Simulation summary

hexagonal Li$_{3}$EuAg$_{2}$ (space group P6/mmm); PBE; formation energy -0.21 eV/atom
tetragonal Li$_{2}$Co$_{2}$(SO$_{4}$)$_{3}$ (space group I$\bar{4}$); r²SCAN+U; density 2.75 g/cm³; energy above competing phases 42 meV/atom
hexagonal gallium monoxide (space group P6$_{3}$/mmc); a learned potential, on a structure that the potential relaxed and DFT didn't; volume by a learned potential, on a structure that it relaxed and DFT didn't 12.82 Å³ per atom; formation energy by a learned potential, on a structure that it relaxed and DFT didn't -1.738 eV per atom; energy above rivals by a learned potential, on a structure that it relaxed and DFT didn't 158 meV per atom
rhombohedral Fr$_{2}$CdNiF$_{6}$ (space group R$\bar{3}$m); r²SCAN+U (remark: the magnetic order is undecided); net magnetic moment 0.00 μB/atom
Rb2ZrF6 (space group Fm-3m); r²SCAN; shear modulus 6 GPa; Young's modulus 16 GPa
orthorhombic Cs$_{2}$NaYBi$_{2}$ (space group Ibam); PBE; density 4.89 g/cm³; energy above competing phases -59 meV/atom; cohesive energy 2.57 eV/atom
L21 Fe$_{2}$TiAl; r²SCAN; net magnetic moment 0.29 μB/atom; vs expt.: Fe2TiAl (phase not stated): saturation moment per atom = 0.0275 μB (4.2 K)
rhombohedral MnPt$_{3}$O$_{7}$ (space group R$\bar{3}$); r²SCAN+U+rVV10; largest atomic moment 4.06 μB; magnetisation 0.00 T; lead of parallel spins over the best other order -4 meV per magnetic atom
CsPd2As2 (space group P4/mmm); r²SCAN; largest atomic moment 0.14 μB; magnetisation 0.04 T; size of the spin polarisation at Fermi level 49 %; lead of parallel spins over the best other order 2 meV per magnetic atom
NiCr2O4 (space group Imma); PBEsol+DMFT at 600 K; magnetic ions' share of the states at the poorer edge of the gap by DMFT, taken as 0 if there is no gap or a wide band sets it 68 %
tetragonal thorium oxytelluride (space group P4/nmm); r²SCAN+rVV10; net magnetic moment 0.00 μB/atom
rhombohedral LiMn$_{2}$Ir$_{4}$Ga (space group R$\bar{3}$m); r²SCAN with spin-orbit coupling in second variation; orbital moment of the most magnetic atom in r2SCAN 0.079 μB
cubic PdHg$_{4}$ (space group Im$\bar{3}$m), no spin; r²SCAN+rVV10; calculated band gap 0.00 eV
orthorhombic copper aluminum sulfide (space group Cmmm); r²SCAN; density 3.32 g/cm³; energy above competing phases 63 meV/atom; cohesive energy 4.26 eV/atom; vs expt.: CuAlS2 (chalcopyrite, I-42d): density = 3.47 g/cm³
trigonal Rb$_{2}$Mn$_{3}$Se$_{2}$O$_{8}$ (space group P321); the learned potential PET-OMATPES, at its own relaxed structure and not DFT's; volume in a learned potential, at its own relaxed structure 18.63 Å³ per atom; formation energy in a learned potential, at its own relaxed structures -1.484 eV per atom; energy above rivals in a learned potential, at its own relaxed structures 289 meV per atom
hexagonal Nb$_{2}$Rh$_{6}$B (space group P6$_{3}$mc); r²SCAN; net magnetic moment 0.00 μB/atom
tetragonal Cs$_{2}$CuF$_{4}$ (space group I4/mmm); r²SCAN; formation energy -2.52 eV/atom
Mo2CoBe3 (space group P63/mmc); r²SCAN; net magnetic moment 0.00 μB/atom
rhombohedral Na$_{2}$LuIO$_{6}$ (space group R3); PBE; net magnetic moment 0.00 μB/atom
tetragonal CaMn$_{2}$Ge$_{2}$ (space group I4/mmm); PBE; density 5.40 g/cm³; energy above competing phases -5 meV/atom; cohesive energy 3.77 eV/atom; states at Fermi level 0.55 per eV per atom
orthorhombic AlSbO$_{3}$ (space group Pcca); r²SCAN+rVV10; net magnetic moment 0.00 μB/atom
Cs2CuAuBr6 (space group I4/mmm); HSEsol; calculated band gap 0.38 eV
tetragonal Li$_{2}$ZnSiS$_{4}$ (space group I$\bar{4}$2m); HSE06; volume 19.2 Å³/atom
rhombohedral Sc$_{2}$SbAsO$_{6}$ (space group R3); HSE06; calculated least direct gap 4.99 eV